Simulation summary

An O atom (bonded to 2 In and 2 Zn; 3.60 Å from the defect) at interstitial H (charge -1; as H on metal; nearest metals Ga at 1.6 Å, In at 2.2 Å, Zn at 3.2 Å, Zn at 3.3 Å and Zn at 3.3 Å) in amorphous In-Ga-Zn oxide (In:Ga:Zn = 3:1:2) was studied in LAK on r²SCAN geometries (remark: such values missed their lab check; a learned potential made the glass; usually not the lowest form at this charge), where its C_Q(¹⁷O) equals 2.23 MHz. Within LAK on r²SCAN geometries, an O atom (bonded to 3 In and 1 Zn; 3.05 Å from the defect) at an O vacancy holding one H (charge +1; as H on metal; the missing O was bonded to 2 In, 1 Ga and 1 Zn; nearest metals In at 2.1 Å, Zn at 2.2 Å, In at 2.2 Å, Ga at 2.4 Å and In at 3.6 Å) in a-InGaZnO (In:Ga:Zn = 10:1:1) (remark: such values missed their lab check; a learned potential made the glass) is found to have a C_Q(¹⁷O) of -1.67 MHz. An O atom (bonded to 2 In and 2 Ga; 3.67 Å from the defect) at an O vacancy (charge 0; the missing O was bonded to 1 In, 1 Ga and 1 Zn; nearest metals Ga at 1.6 Å, Zn at 1.8 Å, In at 2.0 Å, Zn at 3.4 Å and Ga at 3.5 Å) in a-InGaZnO (In:Ga:Zn = 1:2:1) was studied in r²SCAN (remark: such values missed their lab check; a learned potential made the glass), where its C_Q(¹⁷O) equals 3.40 MHz and its quadrupole asymmetry parameter η equals 0.55. Within r²SCAN, an O atom (bonded to 2 Ga; to 3 Ga without the defect; 2.50 Å from the defect) at an O vacancy (charge +2; the missing O was bonded to 2 In and 2 Ga; nearest metals Ga at 2.0 Å, In at 2.4 Å, In at 3.0 Å, Ga at 3.1 Å and In at 3.3 Å) in a-In-Ga-O (cation ratio In:Ga = 1:5) (remark: such values missed their lab check; a learned potential made the glass; includes a lasting rearrangement of the glass; the sign means little, as η is near 1) is found to have a C_Q(¹⁷O) of 5.66 MHz and a quadrupole asymmetry parameter η of 0.94. Within r²SCAN with semicore states, an O atom (bonded to 1 Ga and 2 Zn at 1.81 to 1.97 Å) in a-Ga-Zn-O (cation ratio Ga:Zn = 1:2) (defect-free, melt-quenched sample 1) (remark: such values missed their lab check; a learned potential made the glass; the sign means little, as η is near 1) is found to have a C_Q(¹⁷O) of 4.29 MHz. An O atom (bonded to 1 Ga and 2 Zn at 1.84 to 1.97 Å) in amorphous InGaZnO4 (defect-free, quenched sample 3) was studied in r²SCAN (remark: such values missed their lab check; a learned potential made the glass), where its C_Q(¹⁷O) equals 5.16 MHz and its quadrupole asymmetry parameter η equals 0.26. Within LAK on r²SCAN geometries, an O atom (bonded to 1 In, 2 Ga and 1 Zn; 2.68 Å from the defect) at interstitial H (charge -1; as a hydroxyl; nearest metals Ga at 2.7 Å, Zn at 2.7 Å, In at 2.9 Å, In at 2.9 Å and In at 3.1 Å) in a-InGaZnO (In:Ga:Zn = 2:2:1) (remark: such values missed their lab check; a learned potential made the glass; metals trap two of the electrons, and in HSE06 such forms are almost never as stable as charge +1) is found to have a C_Q(¹⁷O) of 2.27 MHz. Within LAK on r²SCAN geometries, an O atom (bonded to 2 In and 2 Zn; 3.32 Å from the defect) at interstitial H (charge -1; as H on metal; nearest metals Zn at 1.7 Å, Zn at 1.8 Å, Zn at 2.2 Å, Zn at 2.7 Å and Zn at 2.9 Å) in a-InGaZnO (In:Ga:Zn = 1:1:4) (remark: such values missed their lab check; a learned potential made the glass; usually not the lowest form at this charge) is found to have a C_Q(¹⁷O) of 1.66 MHz. An O atom (bonded to 3 In and 1 Zn at 2.06 to 2.32 Å) in a-InGaZnO (In:Ga:Zn = 5:1:6) (defect-free, melt-quenched sample 4) was studied in r²SCAN (remark: such values missed their lab check; a learned potential made the glass), where its C_Q(¹⁷O) equals -3.12 MHz and its quadrupole asymmetry parameter η equals 0.83. An O atom (bonded to 3 Ga at 1.89 to 1.94 Å) in non-crystalline Ga2O3 (defect-free, melt-quenched sample 2) was studied in r²SCAN (remark: such values missed their lab check; a learned potential made the glass), where its C_Q(¹⁷O) equals 5.71 MHz and its quadrupole asymmetry parameter η equals 0.32. An O atom (bonded to 1 In and 3 Zn; 3.43 Å from the defect) at interstitial H (charge -1; as a hydroxyl; nearest metals Ga at 2.3 Å, Zn at 2.4 Å, Zn at 2.5 Å, Zn at 2.5 Å and In at 3.1 Å) in amorphous In-Ga-Zn oxide (In:Ga:Zn = 1:1:2) was studied in LAK on r²SCAN geometries (remark: such values missed their lab check; a learned potential made the glass; it may ionize in a larger cell; metals trap two of the electrons, and in HSE06 such forms are almost never as stable as charge +1), where its C_Q(¹⁷O) equals -1.88 MHz. Within HSE06 on r²SCAN geometries, an O atom (bonded to 4 In; 3.59 Å from the defect) at an O vacancy (charge +2; the missing O was bonded to 3 In; nearest metals In at 1.9 Å, In at 2.1 Å, In at 2.6 Å, Zn at 2.9 Å and Zn at 3.3 Å) in a-In-Zn-O (cation ratio In:Zn = 1:1) (remark: such values missed their lab check; a learned potential made the glass) is found to have a C_Q(¹⁷O) of -2.57 MHz. An O atom (bonded to 1 In and 3 Zn; 3.81 Å from the defect) at interstitial H (charge +1; as a hydroxyl; nearest metals In at 2.5 Å, In at 2.7 Å, In at 2.8 Å, Zn at 2.8 Å and In at 2.9 Å) in a-InGaZnO (In:Ga:Zn = 2:1:2) was studied in LAK on r²SCAN geometries (remark: such values missed their lab check; a learned potential made the glass; includes a lasting rearrangement of the glass), where its C_Q(¹⁷O) equals -2.42 MHz. An O atom (bonded to 3 In; to 4 In without the defect; 2.44 Å from the defect) at interstitial H (charge -1; as H on metal; nearest metals In at 1.8 Å, In at 2.5 Å, In at 2.9 Å, In at 3.2 Å and Zn at 3.3 Å) in a-InGaZnO (In:Ga:Zn = 2:1:3) was studied in r²SCAN (remark: such values missed their lab check; a learned potential made the glass; usually not the lowest form at this charge), where its C_Q(¹⁷O) equals 5.24 MHz and its quadrupole asymmetry parameter η equals 0.52. An O atom (bonded to 1 In, 1 Ga and 1 Zn at 1.79 to 2.12 Å) in a-InGaZnO (In:Ga:Zn = 2:3:1) (defect-free, melt-quenched sample 1) was studied in LAK on r²SCAN geometries (remark: such values missed their lab check; a learned potential made the glass), where its C_Q(¹⁷O) equals -5.06 MHz. An O atom (bonded to 2 In and 1 Ga; 2.56 Å from the defect) at an O vacancy holding one H (charge +1; as H on metal; the missing O was bonded to 1 In and 2 Ga; nearest metals Ga at 2.1 Å, Ga at 2.5 Å, In at 3.1 Å, Ga at 3.2 Å and Ga at 3.6 Å) in a-In-Ga-O (cation ratio In:Ga = 2:1) was studied in r²SCAN (remark: such values missed their lab check; a learned potential made the glass), where its C_Q(¹⁷O) equals 4.80 MHz and its quadrupole asymmetry parameter η equals 0.72. Within HSE06 on r²SCAN geometries, an O atom (bonded to 3 Ga; 3.27 Å from the defect) at an O vacancy holding one H (charge -1; as H on metal; the missing O was bonded to 2 Ga and 1 Zn; nearest metals Ga at 1.4 Å, Zn at 1.5 Å, Ga at 2.1 Å, Zn at 3.1 Å and Ga at 3.3 Å) in a-Ga-Zn-O (cation ratio Ga:Zn = 2:1) (remark: such values missed their lab check; a learned potential made the glass; metals trap two of the electrons, and in HSE06 such forms are almost never as stable as charge +1) is found to have a C_Q(¹⁷O) of 5.66 MHz. An O atom (bonded to 1 In and 3 Zn; 3.92 Å from the defect) at interstitial H (charge +1; as a hydroxyl; nearest metals Zn at 2.5 Å, Zn at 2.5 Å, In at 2.7 Å, Ga at 2.9 Å and Zn at 3.0 Å) in a-InGaZnO (In:Ga:Zn = 1:3:6) was studied in r²SCAN (remark: such values missed their lab check; a learned potential made the glass; the structure isn't a minimum in HSE06), where its C_Q(¹⁷O) equals 2.61 MHz and its quadrupole asymmetry parameter η equals 0.67. Within HSE06 on r²SCAN geometries, an O atom (bonded to 2 In and 1 Zn; 2.73 Å from the defect) at an O vacancy holding two H (charge +2; as one H on metal and a hydroxyl; the missing O was bonded to 2 In and 2 Zn; nearest metals In at 2.0 Å, Zn at 2.2 Å, In at 2.4 Å, Zn at 2.7 Å and Zn at 3.1 Å) in amorphous In-Ga-Zn oxide (In:Ga:Zn = 3:1:1) (remark: such values missed their lab check; a learned potential made the glass) is found to have a C_Q(¹⁷O) of -3.11 MHz. An O atom (bonded to 2 In and 1 Ga; 2.52 Å from the defect) at interstitial H (charge -1; as a hydroxyl; nearest metals Ga at 2.4 Å, Ga at 2.5 Å, Ga at 2.5 Å, Ga at 2.8 Å and In at 2.9 Å) in amorphous In-Ga oxide (In:Ga = 1:1) was studied in LAK on r²SCAN geometries (remark: such values missed their lab check; a learned potential made the glass; it may ionize in a larger cell; metals trap two of the electrons, and in HSE06 such forms are almost never as stable as charge +1; includes a lasting rearrangement of the glass), where its C_Q(¹⁷O) equals 4.65 MHz. Within r²SCAN, an O atom (bonded to 1 In and 2 Zn; 1.71 Å from the defect) at interstitial H (charge -1; as a hydroxyl; nearest metals In at 2.6 Å, Zn at 2.7 Å, In at 2.7 Å, In at 2.7 Å and Zn at 2.8 Å) in a-In-Zn-O (cation ratio In:Zn = 2:1) (remark: such values missed their lab check; a learned potential made the glass; it may ionize in a larger cell; metals trap two of the electrons, and in HSE06 such forms are almost never as stable as charge +1) is found to have a C_Q(¹⁷O) of 3.68 MHz and a quadrupole asymmetry parameter η of 0.74. An O atom (bonded to 3 In; 3.36 Å from the defect) at interstitial H (charge +1; as a hydroxyl; nearest metals In at 2.6 Å, Ga at 2.6 Å, In at 2.6 Å, Ga at 2.6 Å and In at 2.9 Å) in amorphous In-Ga-Zn oxide (In:Ga:Zn = 2:1:1) was studied in LAK on r²SCAN geometries (remark: such values missed their lab check; a learned potential made the glass; includes a lasting rearrangement of the glass), where its C_Q(¹⁷O) equals 5.45 MHz. An O atom (bonded to 3 In and 1 Ga; 3.29 Å from the defect) at an O vacancy (charge 0; the missing O was bonded to 2 In and 1 Ga; nearest metals In at 1.8 Å, In at 2.3 Å, Ga at 2.6 Å, Ga at 3.0 Å and Ga at 3.3 Å) in a-InGaZnO (In:Ga:Zn = 3:2:1) was studied in HSE06 on r²SCAN geometries (remark: such values missed their lab check; a learned potential made the glass; it may ionize in a larger cell), where its C_Q(¹⁷O) equals 2.06 MHz. Within LAK on r²SCAN geometries, an O atom (bonded to 2 In and 1 Zn; 3.23 Å from the defect) at an O vacancy (charge 0; the missing O was bonded to 2 In and 2 Zn; nearest metals Zn at 1.6 Å, Zn at 1.8 Å, In at 1.9 Å, In at 2.8 Å and Zn at 2.9 Å) in a-In-Zn-O (cation ratio In:Zn = 1:3) (remark: such values missed their lab check; a learned potential made the glass) is found to have a C_Q(¹⁷O) of -2.78 MHz.